We ran rev-vdW-DF2 on the decomposition of surface-bound Al(CH3)I2 to surface-bound Al(CH3)I and iodine adatom on Cu(111) (remark: this method missed its lab check) and found that its activation energy from the adsorbed reactant is 0.04 eV and its energy of the activated complex relative to the reactant in the gas phase is -2.20 eV.

We ran optB88-vdW//rev-vdW-DF2 on splitting of chemisorbed SiHBr into adsorbed SiH and a bromine adatom on Si-terminated TaSi2(10-12) (remark: the same calculation in rev-vdW-DF2 missed its lab check; the surface itself rearranges) and found that its activation energy from the adsorbed reactant is 0.61 eV.

When the reaction BH* → B* + H* on Ir(111) is calculated with rev-vdW-DF2 (remark: this method missed its lab check), the activation energy from the adsorbed reactant is 0.40 eV.

We ran optB88-vdW//rev-vdW-DF2 on the surface reaction CH2CHCHC_ads → CHCHCHC_ads + H_ads on RhAl(110), Al/Rh termination (remark: the same calculation in rev-vdW-DF2 missed its lab check) and found that its activation energy from the adsorbed reactant is 0.74 eV.